Computed values

Within r2SCAN meta-GGA, Ca₂Pd₂O₅ in P2₁/m, no. 11 is found to have a calculated VBM–CBM gap of 1.11 eV.